The (11-20) surface of ScInAlN3 in P3m1 (9.4 Å film) was studied in PBEsol, where its E_vac − E_CBM equals 3.8 eV.